We ran LDA on Cd2 Se1 Te1 (space group No. 166) and found that its volume is 24.2 Å³ per atom. We ran MACE-MPA-0 (machine-learned potential) on HfZr3O8 (space group C2/c) and found that its maximum phonon frequency at Γ (simulation cell) is 682.6 1/cm and its energy relative to the ordered P-4m2 structure is -0.696 meV per atom. We ran revPBE on rammelsbergite (NiAs2) (space group Pnnm) and found that its electronic density of states near the Fermi level (within about 0.2 eV) is 0.404 states/eV per atom. When Al2 Ti1 (space group No. 65) (-2.4% equibiaxial strain in (001)) is calculated with r2SCAN, the electronic density of states near the Fermi level (within about 0.2 eV) is 0.368 states/eV per atom, the E(ε) − E(0) is 14.13 meV per atom and the mean in-plane stress (negative in compression) is -6.236 GPa. When N2 Si1 Zn1 (space group No. 156) is calculated with PBE (remark: doubtful), the static k value is 11.1. We ran r2SCAN on Al3 As2 Sb1 (space group No. 156) (+1% equibiaxial strain in (0001), other strain components zero) and found that its calculated energy gap is 0.75 eV. We ran HSE06 on a 2D form of S3 Si1 Zn1 and found that its calculated energy gap is 0.00 eV. When SrAl2ZrO6 (space group R32) (at 16 GPa) is calculated with PBEsol, the (V − V_0)/V_0 is -7.053 %.